DFT results

With DFT-PBE, we obtain for the (11-20) face of trigonal Cd2MgTe3 in P3m1 (4.7-Å-thick slab) an E_vac − E_CBM of 3.39 eV. With DFT-PBE, we obtain for the (1 0 0) face of monoclinic TiHfGe2Si2 in C2 (6.6-Å-thick slab) a surface energy of 1.54 J/m2. Calculations on a Nb-on-Mo substitution (NbMo) (site 1 of 3) in orthorhombic Mo3WSe8 in Pmm2 (sublattice concentration 1/6) with GFN1-xTB (tight binding) yield a calculated maximum gap around the Fermi energy of 0.923 eV and a calculated ε(lowest unoccupied) − ε(highest occupied) of 0.000 eV. Calculations on the (11-20) face of trigonal AlGaSb2 in P3m1 (6.5-Å-thick slab) with HSE06@PBE yield an E_vac − E_CBM of 4.36 eV. With SevenNet-0+D3(BJ) (machine-learned potential), we obtain for trigonal NbLiO3 a highest zone-center phonon frequency of the computed cell of 847.4 cm-1. With DFT-PBE, we obtain for a neutral Sb antisite on the Cu site (SbCu) in hexagonal CuSrSb in P6_3/mmc (24 atoms per supercell, pure elements as reference) an E_f of 1.03 eV. Calculations on a neutral Ga vacancy (site 1 of 4) in Ga4AlAs5 in R3m (30-atom cell, from the pure elements) with MACE-MPA-0 (machine-learned potential) yield an E_f of 2.47 eV. Calculations on the (100) surface of Na3LiAgCl3Br2 in Imm2 (7.9 Å film) with r2SCAN+rVV10 yield a surface energy of 0.42 J/m2. Calculations on the (1 0 0) face of monoclinic Pb4S2SeTe in C2/m (14.1-Å-thick slab) with PW91 (remark: doubtful: it includes the strain energy of another functional's geometry) yield a surface energy of 0.38 J/m2. Calculations on tetragonal ZrSrO3 in I4/mcm with DFT-PBEsol yield a static k value of 50.0. Experimentally, ZrSrO3 (Pnma) has a static permittivity of 30 (ceramic, at 11 GHz). Calculations on a 2D slab of ZrS3 with DFT-PBE yield an ionisation energy of 5.94 eV. With PBE+D3(BJ), we obtain for the neutral S vacancy (VS) (site 2 of 2) in rhombohedral GaIn3Se2S2 in R3m (32 atoms per supercell) a mean outward displacement of first-shell atoms from the defect site of -0.228 Å and a greatest distance moved by any host atom of 0.230 Å. With rev-vdW-DF2, we obtain for Cr substituting for Mo in WMoSe3Te in P3m1 (1 in 4) (remark: doubtful) an energy of substitution of 0.67 eV. With HSE06@PBE, we obtain for the (1 0 0) face of rutile GeO2 (8.9-Å-thick slab) an ionisation energy of 9.83 eV. With PET-MAD-S 1.6 (machine-learned potential), we obtain for the (0 0 1) face of alpha-cristobalite SiO2 in P4_12_12 (6.8-Å-thick slab) a surface energy of 2.17 J/m2. In the lab, SiO2 (amorphous, fused silica) shows a mean surface energy of 0.3 J/m² (approximate, solid-vapour). With WC, we obtain for the (1 1 0) face of cubic MnV in Pm-3m (6.1-Å-thick slab) (remark: doubtful) a calculated band gap of 0.00 eV. With PBEsol+D3(BJ), we obtain for the (11-20) face of rhombohedral Al2AsSb in R3m (6.3-Å-thick slab) an E_vac − E_CBM of 5.02 eV. With hybrid DFT (HSE06), we obtain for a film, in (11-20) orientation, of AlScN2 (roughly 8 Å in thickness, a {110} face of the cubic parent, outermost aluminum substituted with indium) a calculated smallest direct gap of 1.402 eV. Calculations on a Co-on-Ir substitution (CoIr) in trigonal Pd2Ir in P-3m1 (sublattice concentration 1/9) with MACE-MPA-0 (machine-learned potential) yield an energy of substitution of 0.02 eV. Calculations on Mo substituting for Al in B2 AlRh in Pm-3m (6.25% Mo) with DFT-PBE (remark: doubtful) yield a DOS near E_F (about ±0.4 eV) of 0.526 states/eV per atom. Calculations on the (10-10) face of trigonal Mg6S3Te2Se in P31m (19.2-Å-thick slab) with DFT (LDA) (remark: doubtful: it includes the strain energy of another functional's geometry) yield a surface energy of 0.43 J/m2. Calculations on orthorhombic Ta2NbV2C5 in Immm with PET-OMat-S (machine-learned potential) yield a bulk modulus of 292 GPa. Calculations on trigonal SnSi3 in P3m1 with DFT-PBEsol yield a volume per atom of 23.3 Å³/atom. With vdW-DF-C09, we obtain for a 2D slab of LiSbSe2 (biaxially strained in-plane by +1%) a calculated ε(lowest unoccupied) − ε(highest occupied) of 0.156 eV.